DFT results

| crystal | space group | functional | result | observed |
|---|---|---|---|---|
| hexagonal CrN (chromium nitride) | P6_3/mmc, #194 | DFT-r2SCAN | formation enthalpy -0.8 eV/atom | CrN (Fm-3m): formation enthalpy = -123.1 kJ/mol (298 K) |
| triclinic Ca2TiReO6 (calcium titanium rhenium oxide) | P-1, #2 | DFT-r2SCAN | crystal density 6.13 g/cm3; energy relative to competing phases 73 meV per atom; cohesive energy (E_coh) 6.17 eV/atom | - |
| AgSnBr3 | R3c | r2SCAN+rVV10 | formation enthalpy -0.6 eV/atom | - |
| TaGe9 | P21/c | DFT-r2SCAN | formation enthalpy 0.0 eV/atom | - |
| monoclinic FePdSb4 (iron palladium antimonide) | P2_1/c, #14 | r2SCAN+rVV10 | V/N 22 Å3/atom | - |
| monoclinic PaNiAg4 intermetallic | P2_1/m, #11 | DFT-r2SCAN | crystal density 11.20 g/cm3; energy relative to competing phases 131 meV per atom; cohesive energy (E_coh) 3.73 eV/atom; electronic DOS g(E_F) 0.64 per eV per atom | - |
| tetragonal Nb2Fe intermetallic | I4/mmm, #139 | DFT-r2SCAN | V/N 16 Å3/atom | - |
| tetragonal Sc2TiSi (scandium titanium silicide) | P4_2/n, #86 | DFT-r2SCAN | V/N 20 Å3/atom | - |